Calculated properties

formula & system & functional & remark & result \\
\hline
amorphous SiO$_2$ (4.1 F nm⁻²) & ligand transfer F* + SnCl4 → Cl* + SnFCl3, which hands Cl to a top Si atom (originally bonded to 3 O and 1 F), 1.45 nm² cell & transition-state theory on ωB97M-V//r2SCAN+rVV10 & r2SCAN+rVV10 missed its lab check on barriers; one patch of a glass that a learned potential made; the surface is metastable, as it has a lower form & log10 of the rate of crossing the barrier in s⁻¹ (from the gas at 1 Torr, per free site, 150 °C) -12.6; log10 of the rate of crossing the barrier in s⁻¹ (from the gas at 1 Torr, per free site, 250 °C) -10.1; log10 of the rate of crossing the barrier in s⁻¹ (from the gas at 1 Torr, per free site, 350 °C) -8.4; log10 of the rate constant of crossing the barrier in s⁻¹ (from the adsorbed state, 150 °C) -7.9; log10 of the rate constant of crossing the barrier in s⁻¹ (from the adsorbed state, 250 °C) -4.2; log10 of the rate constant of crossing the barrier in s⁻¹ (from the adsorbed state, 350 °C) -1.7 \\
Ge(111) capped by a monolayer of Br, one on each topmost Ge & etch step (*Ge)3GeBr + HCl(g) → (*Ge)2GeBrCl + *GeH (HCl breaking the Ge-Ge back bond), 1.25 nm² cell & transition-state theory on HSE06-D3(BJ)//r2SCAN+rVV10 & r2SCAN+rVV10 missed its lab check on barriers & log10 of the rate of crossing the barrier in s⁻¹ (from the gas at 1 Torr, per free site, 25 °C) -50.8; log10 of the rate of crossing the barrier in s⁻¹ (from the gas at 1 Torr, per free site, 250 °C) -27.9; log10 of the rate of crossing the barrier in s⁻¹ (from the gas at 1 Torr, per free site, 600 °C) -15.6; log10 of the rate constant of crossing the barrier in s⁻¹ (from the adsorbed state, 25 °C) -45.1; log10 of the rate constant of crossing the barrier in s⁻¹ (from the adsorbed state, 250 °C) -21.2 \\